First-principles data

When La on Zr's site next to Si on Hf's site in HfZrO4 [Pc] (polar orthorhombic phase, Hf and Zr in alternate (001) planes, charge -1) is calculated with DFT (r2SCAN) (remark: such values missed their lab check), the initial-state O 1s core-level binding energy shift relative to the pristine crystal for an atom 1.1 Å from the defect center is -0.04 eV, the initial-state O 1s ΔBE referenced to the defect-free host (1 atom, distance to defect center 2.1 Å, algebraic minimum over 2 nonequivalent sites at that distance) is -0.21 eV, the initial-state ΔEB(O 1s) w.r.t. perfect crystal (one atom at r = 2.1 Å from defect center, higher-valued of 2 site types at this r) is 0.31 eV, the initial-state O 1s core-level binding energy shift relative to the pristine crystal for an atom 2.4 Å from the defect center is 0.14 eV, the initial-state O 1s core-level binding energy shift relative to the pristine crystal for an atom 3.0 Å from the defect center is -0.24 eV and the initial-state O 1s core-level binding energy shift relative to the pristine crystal for an atom 3.1 Å from the defect center is -0.46 eV. When a shorted capacitor of polar (Pca21) Hf0.5Zr0.5O2 (001) between W(110) electrodes (8 cation planes thick, ordered alloy, bcc W strained to fit the film, abrupt single-domain model, polarization counted from cubic fluorite, with Sc in place of all the outermost cations and 1/2 O removed for each outermost cation at its top interface, polarized toward the top interface, at the interface that the polarization points toward) is calculated with r²SCAN+rVV10 (remark: not checked against measurements; the film became distorted at an interface; the film reconstructed here), the areal density of O(film)–W(electrode) contacts is 8.8 per nm², the minimum d(O–W) across the interface (film O, electrode W) is 2.09 angstrom, the mean contact distance between the film's oxygen and the electrode's tungsten atoms is 2.17 angstrom, the areal density of Sc(film)–W(electrode) contacts is 30.3 per nm², the minimum d(Sc–W) across the interface (film Sc, electrode W) is 2.75 angstrom and the mean contact distance between the film's scandium and the electrode's tungsten atoms is 3.39 angstrom. We ran DD-PBE0 on HSE06 geometries on a vacancy–Ti defect pair (VSi–TiHf) in hafnon (hafnium(IV) silicate) (charge -3, spin 1/2, about Cs symmetry, nucleus: Hf with 8 O at 1.97 to 2.40 Å, 2.12 Å from the atom with the most spin) (remark: the isotropic part lacks core polarization) and found that its ¹⁷⁷Hf Fermi contact hyperfine interaction is 0.08 MHz and its ¹⁷⁷Hf dipolar HFC A_dip (A∥ = A_iso + 2A_dip) is 1.43 MHz. We ran PBEsol ΔSCF on r²SCAN+rVV10 geometries on an Al atom (in CH3Al; bonded to C, and to 3 Co of the surface) of reacted AlMeCl2 (split into CH3Al (on Co) and 2 × Cl (on Co)) on clean Co(0001) (coverage 1.19 per nm²) (remark: not checked against measurements; other products may be lower) and found that its core-level Al 2p3/2 binding-energy shift (relative to Al bonded to C and 2 Cl in gaseous AlMeCl2, after adding the adsorbate-free surface's work function) is -3.75 eV. We ran hybrid DFT (HSE06) on N on O's site near the interface of amorphous Al2O3 on amorphous InGaZnO4 (2.7 Å into the amorphous Al2O3 from interface 1) (remark: one site in one model; a metastable level; includes a wider rearrangement of the stack; this method missed its lab check) and found that its (+3/+2) charge transition level above the VBM of amorphous InGaZnO4 is 1.51 eV, its (+2/+1) charge transition level above the VBM of amorphous InGaZnO4 is 2.15 eV, its (+1/0) charge transition level above the VBM of amorphous InGaZnO4 is 1.91 eV and its (0/-1) charge transition level above the VBM of amorphous InGaZnO4 is 1.31 eV. We ran r²SCAN with semicore states on an O atom (bonded to 2 In and 2 Ga at 1.88 to 2.38 Å) in indium gallium oxide (amorphous, 3 In per 1 Ga) (defect-free, quenched sample 5) (remark: such values missed their lab check; a learned potential made the glass) and found that its oxygen-17 quadrupolar coupling C_Q is 2.87 MHz. When nitrogen on the oxygen site near the interface of a-Al2O3 on a-InGa3Zn2O8 (1.2 Å into the amorphous Al2O3 from interface 1, at a site bonded to 2 Al + 1 Ga, Fermi level at the VBM of amorphous InGa3Zn2O8, against N2 molecules and O2 molecules) is calculated with hybrid DFT (HSE06) (remark: one site in one model; not converged with the cell's size; not checked against measurements), the E_f (q = +2) is 1.59 eV and the E_f (q = +1) is 3.03 eV. We ran RPBE on a single Al adatom on the Pd(100) surface (remark: the same calculation in r2SCAN+rVV10 missed its lab check on barriers; the program warned about an electronic state; the slab's magnetism may be an artefact) and found that its Ea (exchange mechanism, adatom with surface atom) is 0.368 eV. When a H–Hf defect pair (H_{i}–Hf_{Al}) in θ-aluminum(III) oxide [C2/m] (charge -2, Cs symmetry, local vibrational mode: the highest of 3) is calculated with DFT (r2SCAN), the harmonic vibrational frequency is 1699 cm^-1, the harmonic wavenumber for a supercell of 100 lattice sites with single-k-point sampling is 1717 cm^-1 and the ω_harm (defect H → D) is 1223 cm^-1. When the reaction of [Zr(C2H5NO2)(OH)2(H2O)4]²⁺ with C2H5NO2 in water to give [Zr(C2H4NO2)(C2H5NO2)(OH)(H2O)3]²⁺ and 2 H2O (ligand, in any protonation state: glycinate) is calculated with ωB97M-V/SMD//B3LYP-D4 with no outer waters (remark: not checked against measurements, and ωB97M-V/SMD's mean absolute error on binding constants is 9.3 log units), the log K at 25 °C is 4.7 and the standard Gibbs energy of reaction (ΔrG°) at 25 °C is -26.8 kJ/mol. When the gas-phase dissociation Hf(GeH3)(NMe2)3 → Hf(GeH3)(NMe2)2 + NMe2 is calculated with PBE0-D3(BJ)//ωB97X-D3(BJ) (remark: not checked against measurements), the 0 K bond dissociation energy is 4.23 eV. We ran DFT (r2SCAN) on a freestanding 1.62-nm-thick (10-10)-oriented thin film of hexagonal niobium disilicide [P6_222] (23 atomic layers, both faces Si-terminated and cut 0.66 Å above the next Si layer, 300 K, current along [1-210]) (remark: not checked against measurements) and found that its ballistic conductance per unit width for a Fermi level shift of -0.2 eV is 5.13 G₀/nm, its ballistic conductance per unit width for a Fermi level shift of -0.1 eV is 4.53 G₀/nm, its ballistic conductance per unit width for a Fermi level shift of +0.1 eV is 3.83 G₀/nm and its ballistic conductance per unit width for a Fermi level shift of +0.2 eV is 4.19 G₀/nm. We ran HSE06 on r²SCAN geometries on a Ga atom (bonded to 4 O; 3.45 Å from the defect) at an O vacancy with one H 2.5 Å away (charge -1; as H on metal; the missing O was bonded to 3 Ga; the metals nearest to the vacant site are Ga at 1.1 Å, Ga at 1.6 Å, Ga at 2.5 Å, Ga at 3.1 Å and Ga at 3.4 Å) in amorphous Ga2O3 (remark: such values missed their lab check; a learned potential made the glass; metals trap two of the electrons) and found that its C_Q(⁷¹Ga) is 27.1 MHz. When the ligand transfer F* + Si(CH3)4 → CH3* + SiF(CH3)3, which hands CH3 to a top Sc atom (originally bonded to 6 F) on ScF3(100) at its sixfold site (1.62 nm² cell) is calculated with r²SCAN+rVV10, the d_C-Sc (new bond, product) is 2.35 angstrom. We ran DD-PBE0 on HSE06 geometries on a Ti–Mg defect pair (TiAl–MgAl) in wurtzite aluminium nitride [P6_3mc] (charge +1, spin 1/2, about Cs symmetry, nucleus: Ti with 4 N at 1.88 to 1.93 Å, part of the defect, 4.99 Å from the atom with the most spin) (remark: transition-metal guests' couplings missed their lab check) and found that its ⁴⁷Ti isotropic hyperfine coupling constant is -0.76 MHz and its A_dip(⁴⁷Ti) (A∥ = A_iso + 2A_dip) is -0.12 MHz. We ran r²SCAN+rVV10//rev-vdW-DF2 on CH3CH2I* → C2H5* + I* on Mo(110) precovered with 2.7 CH2CHCH2/nm² (1.12 nm² cell) (remark: the same calculation in rev-vdW-DF2 missed its lab check on clean surfaces' barriers; any barrier to entering the layer is left out) and found that its transition-state energy relative to the gas-phase reactant is -1.04 eV.